Simulation summary

compound, space group, method, calculated bandgap energy [eV]
CaTiGa, P4/nmm, r2SCAN, 0.0